{"formula": "two-dimensional α-type In2Se3 monolayer", "case": "relaxed from a polar start, fourfold metal below and sixfold above", "xc": "DFT-PBEsol", "remark": "not checked against measurements; another form is lower than the polar one", "a-axis lattice constant [Å]": 4.024, "thickness between the outermost atomic planes [Å]": 6.74, "height of the middle anion above the metals' mean [Å]": 0.429, "out-of-plane 2D polarization (positive upward) [pC/m]": -10.91, "vacuum-to-vacuum electrostatic potential step (top minus bottom) [V]": -1.232}
{"formula": "5-layer stack of BN in Ab Ca Bc Cb Bc stacking", "case": "sites lettered from the bottom, anions in capitals", "xc": "rev-vdW-DF2", "remark": "not checked against measurements", "lattice constant set equal to that of the freestanding monolayer [Å]": 2.509, "interlayer binding energy Eb per interface [meV Å⁻²]": 21.25, "electrostatic potential jump from the vacuum below to the vacuum above [mV]": -280.0, "out-of-plane 2D polarization (positive upward) [pC/m]": -2.479}
{"formula": "5L-WS2 in the AbA/BaB/AcA/CbC/BcB stacking configuration", "case": "sites lettered from the bottom, anions in capitals", "xc": "optB86b-vdW", "remark": "not checked against measurements", "lattice constant set equal to that of the freestanding monolayer [Å]": 3.168, "interlayer binding energy Eb per interface [meV Å⁻²]": 25.26, "electrostatic potential jump from the vacuum below to the vacuum above [mV]": -115.3, "out-of-plane 2D polarization (positive upward) [pC/m]": -1.021}
{"formula": "a 4-layer stack of MoSe2 in AbA BaB AbA BaB stacking", "case": "sites lettered from the bottom, anions in capitals", "xc": "DFT (LDA)", "remark": "not checked against measurements", "lattice constant set equal to that of the freestanding monolayer [Å]": 3.244, "electrostatic potential jump from the vacuum below to the vacuum above [mV]": 0.0, "out-of-plane 2D polarization (positive upward) [pC/m]": 0.000}
{"formula": "2D Ga2S3 monolayer of the α-In2Se3 structure type", "case": "at -1% biaxial strain, relaxed from a polar start, fourfold metal below and sixfold above", "xc": "DFT-r2SCAN", "remark": "not checked against measurements", "a-axis lattice constant [Å]": 3.572, "thickness between the outermost atomic planes [Å]": 5.94, "height of the middle anion above the metals' mean [Å]": 0.319, "out-of-plane 2D polarization (positive upward) [pC/m]": -14.23, "vacuum-to-vacuum electrostatic potential step (top minus bottom) [V]": -1.607, "mean in-plane 2D stress (positive if tensile) [N/m]": -1.66}
{"formula": "5L-WSe2 in the AbA BcB AbA BaB AcA configuration", "case": "sites lettered from the bottom, anions in capitals", "xc": "optB86b-vdW", "remark": "not checked against measurements", "lattice constant set equal to that of the freestanding monolayer [Å]": 3.297, "interlayer binding energy Eb per interface [meV Å⁻²]": 24.98, "electrostatic potential jump from the vacuum below to the vacuum above [mV]": -50.7, "out-of-plane 2D polarization (positive upward) [pC/m]": -0.449}
{"formula": "4-layer stack of MoSi2N4 in AbBcBbA BcCaCcB AbBcBbA BcCaCcB stacking", "case": "sites lettered from the bottom, anions in capitals", "xc": "DFT (LDA)", "remark": "not checked against measurements", "lattice constant set equal to that of the freestanding monolayer [Å]": 2.878, "electrostatic potential jump from the vacuum below to the vacuum above [mV]": 135.3, "out-of-plane 2D polarization (positive upward) [pC/m]": 1.198}
{"formula": "a parallel bilayer of PtS2 sliding from AbC AbC to AbC BcA stacking", "case": "sites lettered from the bottom, anions in capitals", "xc": "optB86b-vdW", "remark": "not checked against measurements", "lattice constant set equal to that of the freestanding monolayer [Å]": 3.544}
{"formula": "a parallel bilayer of SnS2 on HfS2 sliding from AbC AbC to AbC BcA stacking", "case": "sites lettered from the bottom, anions in capitals, strained to a common lattice", "xc": "r2SCAN+rVV10", "remark": "not checked against measurements", "a-axis lattice constant [Å]": 3.641, "biaxial strain in the HfS2 layer [%]": 0.38, "biaxial strain in the SnS2 layer [%]": -0.39, "change in the electrostatic potential offset (upper vacuum plateau minus lower) [mV]": -27.2, "switchable 2D polarisation (half the magnitude of the change in vertical dipole per unit area) [pC/m]": 0.120, "interlayer binding energy (in AbC AbC stacking) [meV/Å²]": 16.31}
{"formula": "180°-twisted heterobilayer of SnS2 atop ZrS2 sliding from the stacking sequence AbC AcB to AbC BaC", "case": "sites lettered from the bottom, anions in capitals, strained to a common lattice", "xc": "optB86b-vdW", "remark": "not checked against measurements", "a-axis lattice constant [Å]": 3.662, "change in the electrostatic potential offset (upper vacuum plateau minus lower) [mV]": -79.8, "switchable 2D polarisation (half the magnitude of the change in vertical dipole per unit area) [pC/m]": 0.353}
{"formula": "stack of α-In2Se3-type Ga2Se3 (fourfold side down), α-In2Se3-type Ga2Se3 (fourfold side up) and α-In2Se3-type Ga2Se3 (fourfold side up) (bottom to top) in AbBcA BaCcB CbAaC stacking", "case": "sites lettered from the bottom, anions in capitals", "xc": "DFT (LDA)", "remark": "not checked against measurements", "lattice constant set equal to that of the freestanding monolayer [Å]": 3.736}
{"formula": "3-layer stack of GaS in AbbA BaaB AbbA stacking", "case": "sites lettered from the bottom, anions in capitals", "xc": "optB86b-vdW", "remark": "not checked against measurements", "lattice constant set equal to that of the freestanding monolayer [Å]": 3.592, "interlayer binding energy Eb per interface [meV Å⁻²]": 19.11, "electrostatic potential jump from the vacuum below to the vacuum above [mV]": 0.0, "out-of-plane 2D polarization (positive upward) [pC/m]": 0.000}
{"formula": "parallel-stacked heterobilayer of PtSe2 on ZrS2 switched from AbC AbC to AbC BcA by interlayer sliding", "case": "sites lettered from the bottom, anions in capitals, strained to a common lattice", "xc": "r2SCAN+rVV10", "remark": "not checked against measurements", "a-axis lattice constant [Å]": 3.682, "biaxial strain in the ZrS2 layer [%]": 0.15, "biaxial strain in the PtSe2 layer [%]": -0.14, "change in the electrostatic potential offset (upper vacuum plateau minus lower) [mV]": 50.7, "switchable 2D polarisation (half the magnitude of the change in vertical dipole per unit area) [pC/m]": 0.224, "interlayer binding energy (in AbC AbC stacking) [meV/Å²]": 18.28}
{"formula": "4-layer stack of H-MoTe2 in AbA BcB CaC BcB stacking", "case": "sites lettered from the bottom, anions in capitals", "xc": "rev-vdW-DF2", "remark": "not checked against measurements", "lattice constant set equal to that of the freestanding monolayer [Å]": 3.523, "interlayer binding energy Eb per interface [meV Å⁻²]": 22.79, "electrostatic potential jump from the vacuum below to the vacuum above [mV]": -58.6, "out-of-plane 2D polarization (positive upward) [pC/m]": -0.519}
{"formula": "a bilayer of H-WSTe (Te-W-S from the bottom) on WSe2 sliding from AbA BcB to AbA CaC stacking", "case": "sites lettered from the bottom, anions in capitals, strained to a common lattice", "xc": "r2SCAN+rVV10", "remark": "not checked against measurements", "a-axis lattice constant [Å]": 3.326, "biaxial strain in the WSe2 layer [%]": 0.68, "biaxial strain of the H-WSTe (Te-W-S from the bottom) layer [%]": -0.72, "magnitude of the electrostatic potential step across a lone H-WSTe layer on this lattice [V]": 1.475, "change in the electrostatic potential offset (upper vacuum plateau minus lower) [mV]": 66.7, "switchable 2D polarisation (half the magnitude of the change in vertical dipole per unit area) [pC/m]": 0.295}
{"formula": "a 4-layer stack of InSe in AbbA BaaB AccA CaaC stacking", "case": "sites lettered from the bottom, anions in capitals", "xc": "rev-vdW-DF2", "remark": "not checked against measurements", "lattice constant set equal to that of the freestanding monolayer [Å]": 4.035, "interlayer binding energy Eb per interface [meV Å⁻²]": 15.62, "electrostatic potential jump from the vacuum below to the vacuum above [mV]": -5.8, "out-of-plane 2D polarization (positive upward) [pC/m]": -0.051}
{"formula": "2D In2S3 monolayer of the α-In2Se3 structure type", "case": "at +1% biaxial strain, relaxed from a polar start, fourfold metal below and sixfold above", "xc": "DFT-PBEsol", "remark": "not checked against measurements", "a-axis lattice constant [Å]": 3.899, "thickness between the outermost atomic planes [Å]": 6.30, "height of the middle anion above the metals' mean [Å]": 0.398, "out-of-plane 2D polarization (positive upward) [pC/m]": -13.13, "vacuum-to-vacuum electrostatic potential step (top minus bottom) [V]": -1.483, "mean in-plane 2D stress (positive if tensile) [N/m]": 1.06}
{"formula": "5-layer stack of MoS2 in AbA CaC AbA BaB AbA stacking", "case": "sites lettered from the bottom, anions in capitals", "xc": "rev-vdW-DF2", "remark": "not checked against measurements", "lattice constant set equal to that of the freestanding monolayer [Å]": 3.163, "interlayer binding energy Eb per interface [meV Å⁻²]": 22.71, "electrostatic potential jump from the vacuum below to the vacuum above [mV]": -0.1, "out-of-plane 2D polarization (positive upward) [pC/m]": -0.001}
{"formula": "monolayer HfS2 on monolayer GaS in parallel alignment, on sliding from AbbA BcA to AbbA CaB registry", "case": "sites lettered from the bottom, anions in capitals, strained to a common lattice", "xc": "r2SCAN+rVV10", "remark": "not checked against measurements", "a-axis lattice constant [Å]": 3.600, "biaxial strain in the GaS layer [%]": 0.67, "biaxial strain in the HfS2 layer [%]": -0.74, "change in the electrostatic potential offset (upper vacuum plateau minus lower) [mV]": 48.9, "switchable 2D polarisation (half the magnitude of the change in vertical dipole per unit area) [pC/m]": 0.216, "interlayer binding energy (in AbbA BcA stacking) [meV/Å²]": 16.36}
{"formula": "3-layer stack of GaSe in AbbA BccB AbbA stacking", "case": "sites lettered from the bottom, anions in capitals", "xc": "optB86b-vdW", "remark": "not checked against measurements", "lattice constant set equal to that of the freestanding monolayer [Å]": 3.773, "interlayer binding energy Eb per interface [meV Å⁻²]": 18.71, "electrostatic potential jump from the vacuum below to the vacuum above [mV]": 0.0, "out-of-plane 2D polarization (positive upward) [pC/m]": 0.000}
{"formula": "stack of two antiparallel HfS2 monolayers slipping from the AbC AcB to the AbC BaC stacking sequence", "case": "at -2% biaxial strain, sites lettered from the bottom, anions in capitals", "xc": "DFT (LDA)", "remark": "not checked against measurements", "lattice parameter fixed to that of the isolated monolayer at the same strain [Å]": 3.493, "change in the electrostatic potential offset (upper vacuum plateau minus lower) [mV]": -194.2, "switchable 2D polarisation (half the magnitude of the change in vertical dipole per unit area) [pC/m]": 0.860, "sliding barrier ΔE [meV per unit cell]": 10.20, "sliding energy barrier per unit area [meV Å⁻²]": 0.966, "maximum interlayer shear stress [MPa]": 242}
{"formula": "parallel-stacked heterobilayer of PtSe2 on HfSe2 switched from AbC AbC to AbC BcA by interlayer sliding", "case": "sites lettered from the bottom, anions in capitals, strained to a common lattice", "xc": "optB86b-vdW", "remark": "not checked against measurements", "a-axis lattice constant [Å]": 3.719, "change in the electrostatic potential offset (upper vacuum plateau minus lower) [mV]": 41.6, "switchable 2D polarisation (half the magnitude of the change in vertical dipole per unit area) [pC/m]": 0.184}
{"formula": "stack of two antiparallel ZrSe2 monolayers slipping from the AbC AcB to the AbC BaC stacking sequence", "case": "sites lettered from the bottom, anions in capitals", "xc": "rev-vdW-DF2", "remark": "not checked against measurements", "lattice constant set equal to that of the freestanding monolayer [Å]": 3.768, "change in the electrostatic potential offset (upper vacuum plateau minus lower) [mV]": -178.7, "switchable 2D polarisation (half the magnitude of the change in vertical dipole per unit area) [pC/m]": 0.791, "2D elastic tensor component C11 of one layer [N/m]": 67.3, "2D elastic tensor component C12 of one layer [N/m]": 12.7}
{"formula": "monolayer ZrSe2 on monolayer GaSe in parallel alignment, on sliding from AbbA BcA to AbbA CaB registry", "case": "sites lettered from the bottom, anions in capitals, strained to a common lattice", "xc": "optB86b-vdW", "remark": "not checked against measurements", "a-axis lattice constant [Å]": 3.768, "change in the electrostatic potential offset (upper vacuum plateau minus lower) [mV]": 116.3, "switchable 2D polarisation (half the magnitude of the change in vertical dipole per unit area) [pC/m]": 0.515}
{"formula": "three-layer WS2/MoS2/WS2 vdW heterostack with stacking order AbA-BcB-CaC (lowest layer first)", "case": "sites lettered from the bottom, anions in capitals, strained to a common lattice", "xc": "DFT (LDA)", "remark": "not checked against measurements", "a-axis lattice constant [Å]": 3.127, "electrostatic potential jump from the vacuum below to the vacuum above [mV]": -163.7, "out-of-plane 2D polarization (positive upward) [pC/m]": -1.449}
{"formula": "180°-twisted heterobilayer of HfS2 atop ZrS2 sliding from the stacking sequence AbC AcB to AbC BaC", "case": "sites lettered from the bottom, anions in capitals, strained to a common lattice", "xc": "DFT (LDA)", "remark": "not checked against measurements", "a-axis lattice constant [Å]": 3.585, "change in the electrostatic potential offset (upper vacuum plateau minus lower) [mV]": -139.8, "switchable 2D polarisation (half the magnitude of the change in vertical dipole per unit area) [pC/m]": 0.619, "sliding barrier (out of AbC AcB stacking) [meV per unit cell]": 12.47, "sliding barrier per area (out of AbC AcB stacking) [meV/Å²]": 1.120, "sliding barrier (out of AbC BaC stacking) [meV per unit cell]": 8.60}
{"formula": "bilayer of H-WSTe (S-W-Te from the bottom) on MoSe2 sliding from AbA BcB to AbA CaC stacking", "case": "sites lettered from the bottom, anions in capitals, strained to a common lattice", "xc": "r2SCAN+rVV10", "remark": "not checked against measurements", "a-axis lattice constant [Å]": 3.326, "biaxial strain in the MoSe2 layer [%]": 0.72, "biaxial strain of the H-WSTe (S-W-Te from the bottom) layer [%]": -0.72, "magnitude of the electrostatic potential step across a lone H-WSTe layer on this lattice [V]": 1.475, "change in the electrostatic potential offset (upper vacuum plateau minus lower) [mV]": 129.1, "switchable 2D polarisation (half the magnitude of the change in vertical dipole per unit area) [pC/m]": 0.571}
{"formula": "a stack of WSe2, MoSe2 and WSe2 (bottom to top) in AbA CaC AbA stacking", "case": "sites lettered from the bottom, anions in capitals, strained to a common lattice", "xc": "DFT (LDA)", "remark": "not checked against measurements", "a-axis lattice constant [Å]": 3.250, "electrostatic potential jump from the vacuum below to the vacuum above [mV]": 0.0, "out-of-plane 2D polarization (positive upward) [pC/m]": 0.000}
{"formula": "a bilayer of WSSe (S-W-Se from the bottom) on MoSSe (Se-Mo-S from the bottom) sliding from AbA BcB to AbA CaC stacking", "case": "sites lettered from the bottom, anions in capitals, strained to a common lattice", "xc": "rev-vdW-DF2", "remark": "not checked against measurements", "a-axis lattice constant [Å]": 3.231, "change in the electrostatic potential offset (upper vacuum plateau minus lower) [mV]": 148.3, "switchable 2D polarisation (half the magnitude of the change in vertical dipole per unit area) [pC/m]": 0.657}
{"formula": "stack of two antiparallel SnSe2 monolayers slipping from the AbC AcB to the AbC BaC stacking sequence", "case": "under a vertical pressure of 8 GPa, sites lettered from the bottom, anions in capitals", "xc": "rev-vdW-DF2", "remark": "not checked against measurements", "lattice constant set equal to that of the freestanding monolayer [Å]": 3.838, "change in the electrostatic potential offset (upper vacuum plateau minus lower) [mV]": -145.2, "switchable 2D polarisation (half the magnitude of the change in vertical dipole per unit area) [pC/m]": 0.643, "2D elastic tensor component C11 of one layer [N/m]": 62.0, "2D elastic tensor component C12 of one layer [N/m]": 14.7}
{"formula": "antiparallel bilayer of HfS2 on H-MoTe2 sliding from AbA BaC to AbA CbA stacking", "case": "sites lettered from the bottom, anions in capitals, strained to a common lattice", "xc": "DFT (LDA)", "remark": "not checked against measurements", "a-axis lattice constant [Å]": 3.511}